Calculated properties

solid Pb(C6H12NS2)2 (C6H12NS2 has SMILES CCN(C(=S)[S-])C(C)C), C2/c phase, molecular solid, 2 formula units in each primitive cell; PBE0-D4//rev-vdW-DF2 (remark: the same calculation in rev-vdW-DF2 missed its lab check on differences between like compounds); E_sub (no ZPE or thermal corrections): 161.6 kJ/mol; subl. enthalpy (298 K, ΔE_static − 2RT approximation): 156.7 kJ/mol; D4 dispersion contribution to the static sublimation energy: 158.0 kJ/mol
solid La(C8H17N2)3 (C8H17N2 has SMILES CC[N-]C(C)=NC(C)(C)C), hypothetical molecular crystal isostructural with its gadolinium counterpart, space group P21/c, 4 formula units per primitive cell; PBE0-D4//rev-vdW-DF2 (remark: the same calculation in rev-vdW-DF2 missed its lab check on differences between like compounds); E_sub (no ZPE or thermal corrections): 128.5 kJ/mol; subl. enthalpy (298 K, ΔE_static − 2RT approximation): 123.6 kJ/mol; D4 dispersion contribution to the static sublimation energy: 155.9 kJ/mol
solid Sn(C7H15N2O)2 (C7H15N2O has SMILES CN(C)C([O-])=NC(C)(C)C), P1̄ phase, molecular solid, 2 formula units in each primitive cell; r²SCAN+rVV10//rev-vdW-DF2 (remark: the same calculation in rev-vdW-DF2 missed its lab check on differences between like compounds); E_sub (no ZPE or thermal corrections): 132.2 kJ/mol; molar sublimation enthalpy Δ_subH_m(298 K): 127.1 kJ/mol
solid Ti(C14H19)Cl3 (C14H19 has SMILES CC1=C(C)C(C)c2c1c(C)[c-](C)c2C), molecular crystal, space group P212121, 4 formula units per primitive cell; PBE0-D4//rev-vdW-DF2 (remark: the same calculation in rev-vdW-DF2 missed its lab check on differences between like compounds); E_sub (no ZPE or thermal corrections): 106.9 kJ/mol; subl. enthalpy (298 K, ΔE_static − 2RT approximation): 102.0 kJ/mol; D4 dispersion contribution to the static sublimation energy: 111.3 kJ/mol